First-principles data

formula; system; theory; remark; result
H/Ge(110) at a coverage of one H on every top-layer Ge atom; "etch step (*Ge)(*GeH)GeF2 → the surface without it + GeF2(g) (GeF2 leaving; once the site has reacted with 1 HF), 1.36 nm² slab model"; transition-state theory on HSE06-D3(BJ)//r2SCAN+rVV10 with a ωB97M-V cluster correction; r2SCAN+rVV10 missed its lab check on barriers; "common logarithm of the barrier-crossing rate coefficient in s⁻¹ at 25 °C -15.0; common logarithm of the barrier-crossing rate coefficient in s⁻¹ at 250 °C -2.5; common logarithm of the barrier-crossing rate coefficient in s⁻¹ at 600 °C 4.2"
SiO₂(101) surface (α-cristobalite) bearing 4.9 OH/nm² as single silanols; "reaction O-Ni(acac)* + H2S → O-Ni(SH)* + Hacac (co-reactant's ligand exchange; following O-H* + Ni(acac)2 → O-Ni(acac)* + Hacac; the grafted Ni is bonded to one O and one OH of the surface), lateral cell area of 1.63 nm²"; transition-state theory on ωB97M-V//r2SCAN+rVV10; "r2SCAN+rVV10 missed its lab check on barriers; the products lie above the transition state"; "log10(k/s⁻¹) from the adsorbed state at 300 °C 7.3; log10(k/s⁻¹) from the adsorbed state at 400 °C 8.1"
β-Si₃N₄(0001) with NH₂ and NH coverages of 6.0 and 6.0 nm⁻²; "etch step (*N)2(*NH)Sn(NH2) + HF(g) + H2O(g) → (*N)2(*NH)SnF + H2O(g) + NH3(g) (HF replacing NH2, with H2O as the proton's relay; Sn in place of the reacting Si atom), 1.50 nm² slab model"; transition-state theory on HSE06-D3(BJ)//r2SCAN+rVV10 with a ωB97M-V cluster correction; "r2SCAN+rVV10 missed its lab check on barriers; a proton is already shared or passed in the adsorbed state; the products lie above the transition state"; "log10(k/s⁻¹) for barrier crossing from the adsorbed state at 25 °C 5.9; log10(k/s⁻¹) for barrier crossing from the adsorbed state at 250 °C 8.7; log10(k/s⁻¹) for barrier crossing from the adsorbed state at 600 °C 10.2"
otherwise hydrogen-terminated Si(001) 2x1 surface with rebonded SB-type steps; reaction GeCl4(g) → GeCl3* + Cl* (dissociative adsorption) at the two atoms of the upper terrace's last dimer (bare Si and bare Si), lateral cell area of 4.73 nm²; transition-state theory on rev-vdW-DF2//r2SCAN+rVV10; r2SCAN+rVV10 missed its lab check on barriers; "log10(k/s⁻¹) from the adsorbed state at 800 °C 11.6; log10(k/s⁻¹) from the adsorbed state at 1000 °C 11.7"
otherwise clean Si(001)-2×1, with its top layer of Ge; "reaction AsH2* → AsH* + H* (decomposition of an adsorbed fragment; the group's H moves to a surface Ge atom that is two bonds from its site, and its As atom bonds to a surface Ge atom that is two bonds from its site) at the two atoms of one dimer (Ge-AsH2 and Ge-H), 2.36 nm² cell"; transition-state theory on r2SCAN+rVV10; "this method missed its lab check on barriers; a bare dimer is flat rather than buckled in some state; a spin crossing wasn't calculated; a state with two lone dangling bonds may have a lower, spin-polarized form; its electronic state is in doubt"; "lg(k/s⁻¹) at 400 °C 7.0; lg(k/s⁻¹) at 600 °C 8.3; lg(k/s⁻¹) at 800 °C 9.1; lg(k/s⁻¹) at 1000 °C 9.7"
hydroxylated α-Al₂O₃(0001) (15.3 bridging OH nm⁻²); reaction O-H* + Al(acac)3 → O-Al(acac)2* + Hacac (first ligand exchange), lateral cell size 1.37 nm²; transition-state theory on HSE06-D3(BJ)//r2SCAN+rVV10; "r2SCAN+rVV10 missed its lab check on barriers; a higher saddle may lie on the way; crowded by its periodic images; other bonds change too; the products lie above the transition state"; "log10(k/s⁻¹) from the adsorbed state at 100 °C -0.1; log10(k/s⁻¹) from the adsorbed state at 200 °C 2.6; log10(k/s⁻¹) from the adsorbed state at 300 °C 4.4; log10(k/s⁻¹) from the adsorbed state at 400 °C 5.7"
hydroxylated monoclinic HfO2(-111), with 2.3 terminal OH and 2.3 bridging OH per nm²; "reaction O-H* + Cu(dmap)2 → O-Cu(dmap)* + Hdmap (first ligand exchange; dmap = 1-dimethylamino-2-propoxo), 1.31 nm² cell"; transition-state theory on HSE06-D3(BJ)//r2SCAN+rVV10; "r2SCAN+rVV10 missed its lab check on barriers; the products lie above the transition state"; "log10(k/s⁻¹) from the adsorbed state at 100 °C 11.2; log10(k/s⁻¹) from the adsorbed state at 200 °C 11.5; log10(k/s⁻¹) from the adsorbed state at 300 °C 11.7; log10(k/s⁻¹) from the adsorbed state at 400 °C 11.9"